When a complex of a N monovacancy and an interstitial H atom (V<sub>N</sub>–H<sub>i</sub>) in β-trisilicon tetranitride (charge +2, Cs symmetry, local vibrational mode: the only one) is calculated with PBEsol at r2SCAN's lattice, the vibrational frequency in the harmonic approximation is 1235 cm-1.

When interstitial H in wurtzite BeO (space group P63mc) (charge -1, C3v symmetry, local vibrational mode: the 2nd highest of 2) is calculated with RPBE at r2SCAN's lattice, the vibrational frequency in the harmonic approximation is 1647 cm-1.

We ran HSE06 at r2SCAN's lattice on a complex of an interstitial H atom and a native N interstitial (H<sub>i</sub>–N<sub>i</sub>) in wurtzite aluminium nitride (space group P6<sub>3</sub>mc) (charge -2, Cs symmetry, local vibrational mode: the 2nd highest of 4) and found that its harmonic mode frequency ω (72-site supercell, Brillouin zone sampled at one point) is 1371 cm-1.

When a complex of a C atom occupying an O lattice site and a C atom occupying an O lattice site (CO–CO) in α-aluminum(III) oxide (charge -2, C1 symmetry, local vibrational mode: the highest of 2 found about its light atoms, shared by the defect's C and C) is calculated with RPBE at r2SCAN's lattice (remark: its lab check passed, but had no case like this), the vibrational frequency in the harmonic approximation is 1003 cm-1.

We ran r2SCAN+rVV10 on the band of the bend of SiH bonded to three Si (8 modes per cell) at the reacting site after the step Si-H* + Hf(NEtMe)4 → Si-Hf(NEtMe)3* + HNEtMe on H/Si(111) at 1 ML coverage (one H atop each surface Si) (1.2 nm² cell) (remark: the product may have lower forms) and found that its mean harmonic wavenumber weighted by IR intensity is 626 cm-1 and its ν̃_harm with H replaced by ²H is 467 cm-1.

When a complex of a B atom occupying a Si lattice site and a P atom occupying a Si lattice site (BSi–PSi) in alpha-quartz silicon(IV) oxide (charge +1, C1 symmetry, local vibrational mode: the highest of 2, in a phonon gap) is calculated with RPBE at r2SCAN's lattice (remark: its lab check passed, but had no case like this), the vibrational frequency in the harmonic approximation is 976 cm-1.

We ran PBEsol on the band of the symmetric stretch of H bonded to two Si (one mode per cell) at the reacting site after the step Si2H6(g) → Si2H5* + H* (at the two atoms of one dimer (bare Si and bare Si)) on clean Si0.75Ge0.25(001)-2×1 (2.4 nm² cell) (remark: the product may have lower forms) and found that its vibrational frequency in the harmonic approximation is 986 cm-1.

We ran PBEsol on the band of the wag of OH2 bonded to Ga (mixed with the bend of OH bonded to Ga; the higher in wavenumber of 2 such; 2 modes per cell) on OH/H<sub>2</sub>O-terminated GaN(0001) (3:1 ratio, all surface Ga atoms capped) (1.0 nm² cell) (remark: the slab has an unscreened polarization field) and found that its mean harmonic wavenumber weighted by IR intensity is 1137 cm-1.

When Sc on Si's site next to interstitial C in 4H-SiC (space group P63mc) (4H polytype, charge -2, Cs symmetry, local vibrational mode: the 2nd highest of 3, mainly a stretch of Si-C) is calculated with HSE06 at r2SCAN's lattice, the vibrational frequency in the harmonic approximation is 1051 cm-1.

When a complex of a Si atom occupying a Hf lattice site and a native O interstitial (Si<sub>Hf</sub>–O<sub>i</sub>) in monoclinic hafnium(IV) oxide (space group P2<sub>1</sub>/c) (charge 0, at a 4-fold site of O, C1 symmetry, local vibrational mode: the highest of 2, mainly a stretch of O-O) is calculated with r2SCAN (remark: its lab check passed, but had no case like this), the vibrational frequency in the harmonic approximation is 981 cm-1, the ¹⁸O-labelled mode wavenumber in the harmonic approximation (label replacing the ¹⁶O of the defect) is 956 cm-1 and the harmonic wavenumber after ¹⁶O → ¹⁸O isotope substitution at an O site 1.44 Å from the defect O atom is 952 cm-1.

When the band of the O-H stretch of OH bonded to Si (4 modes per cell) on Si0.5Ge0.5(100), with OH on each dimer's Si and H on its Ge, on alternate sides of the row (1.2 nm² cell) is calculated with rev-vdW-DF2 (remark: one random arrangement of the alloy), the mean harmonic wavenumber weighted by IR intensity is 3666 cm-1.

We ran HSE06 at r2SCAN's lattice on a complex of an Al atom occupying a Hf lattice site and an interstitial H atom (Al<sub>Hf</sub>–H<sub>i</sub>) in hafnium zirconate (HfZrO<sub>4</sub>) (space group Pc) (polar orthorhombic phase, Hf and Zr in alternate (001) planes, charge 0, C1 symmetry, local vibrational mode: the 2nd highest of 2, a bend or wag of H across its bond to O) and found that its vibrational frequency in the harmonic approximation is 1107 cm-1.